DFT results

* orthorhombic ZnGeN2 in Pna21: DFT-LDA (remark: doubtful: it includes the strain energy of another functional's geometry) energy relative to the Ima2 phase -501.6 meV atom⁻¹
* fluorite SiO2: DFT (PBE) energy relative to the Ima2 phase 1277 meV atom⁻¹